- WRu3C4 (R3m): mBEEF formation energy 0.54 eV per atom
- Al<sub>2</sub>In<sub>2</sub>Sc<sub>3</sub>N<sub>7</sub> (R-3m): GGA-PBEsol formation energy -1.15 eV per atom
- InPtCa<sub>2</sub>N (P4/mmm): HSE formation energy -0.48 eV per atom
- Zr<sub>2</sub>Hf (I4/mmm): DFT-LDA (remark: doubtful: it includes the strain energy of another functional's geometry) formation energy 0.08 eV per atom
- Ag2CdSe4 (I41/a): optB88-vdW (remark: doubtful: it includes the strain energy of another functional's geometry) formation energy -0.07 eV per atom
- Ag<sub>3</sub>SeO<sub>4</sub>F (P-43m): SevenNet-0 (machine-learned potential) formation energy -0.57 eV per atom
- TiBa<sub>2</sub>GeO<sub>6</sub> (Fm-3m): HSE (remark: doubtful: it includes the strain energy of another functional's geometry) formation energy -2.76 eV per atom
- Cs3TlF4 (R3m): optB88-vdW formation energy -2.85 eV per atom
- Ti3VMo2Ru2N4 (C2): TPSS (remark: doubtful: it includes the strain energy of another functional's geometry) formation energy -0.66 eV per atom
- ZnHgCd<sub>2</sub>Se<sub>4</sub> (P3m1): r²SCAN formation energy -0.63 eV per atom
- W<sub>3</sub>Ta<sub>5</sub>N<sub>8</sub> (C2/m): r²SCAN formation energy -0.78 eV per atom
- NbVCN (I4<sub>1</sub>md): DFT-LDA (remark: doubtful: it includes the strain energy of another functional's geometry) formation energy -0.95 eV per atom
- Cu<sub>4</sub>SiGeTe<sub>6</sub> (Cm): SCAN (remark: doubtful: it includes the strain energy of another functional's geometry) formation energy -0.09 eV per atom
- GaAuSSe (P6<sub>3</sub>mc): r²SCAN+D3(BJ) formation energy -0.13 eV per atom
- ordered LaIn<sub>0.5</sub>Ga<sub>0.5</sub> (P4/mmm): HSE formation energy -0.63 eV per atom
- GaAg<sub>3</sub>Ca<sub>2</sub> (Cm): r²SCAN+SOC (remark: doubtful: it includes the strain energy of another functional's geometry) formation energy -0.35 eV per atom
- ordered Hf<sub>0.5</sub>Zr<sub>0.5</sub>N (Pmma): PET-OMAD-S (machine-learned potential) formation energy -1.92 eV per atom
- CdSbO<sub>2</sub>F (P2<sub>1</sub>/m): MS-PBEl (remark: doubtful: it includes the strain energy of another functional's geometry) formation energy -1.44 eV per atom
- Rh<sub>2</sub>Ru<sub>4</sub>WTa (P4/mmm): LAK (remark: doubtful: it includes the strain energy of another functional's geometry) formation energy -0.19 eV per atom
- Sn<sub>2</sub>Ir<sub>2</sub>Ag (P-3m1): r²SCAN+SOC formation energy -0.02 eV per atom
- Cs<sub>2</sub>SbF<sub>5</sub> (Cmcm): r²SCAN+SOC (remark: doubtful: it includes the strain energy of another functional's geometry) formation energy -2.84 eV per atom
- ZnCuPt<sub>2</sub> (Pmmm): HSE formation energy -0.48 eV per atom
- PbGaFe (F-43m): vdW-DF-cx (remark: not the ground state) formation energy 0.42 eV per atom
- PtLaMgGe<sub>2</sub> (I-4m2): r²SCAN formation energy -0.89 eV per atom
- NbVRh2Pt2Zn2 (C222): HSE formation energy -0.73 eV per atom
- Sn<sub>2</sub>Pb<sub>2</sub>S<sub>3</sub>Te (Pmmm): r²SCAN+rVV10 formation energy -0.51 eV per atom
- LaAgAs (P63/mmc): r²SCAN+D3(BJ) formation energy -0.94 eV per atom
- LiAgMgSiSe3Te (P1, No. 1): r²SCAN+SOC formation energy -0.77 eV per atom
- TiWS2Te2 (P3m1): r²SCAN (remark: doubtful: it includes the strain energy of another functional's geometry) formation energy -0.73 eV per atom
- V2Rh (Fd-3m): PET-OMat-S (machine-learned potential) formation energy -0.18 eV per atom
- SrPd2P2 (P4/mmm): r²SCAN-L formation energy -0.81 eV per atom
- ordered Mg<sub>0.25</sub>Cd<sub>0.75</sub>O (I4/mmm): rev-vdW-DF2 (remark: doubtful: it includes the strain energy of another functional's geometry) formation energy -1.56 eV per atom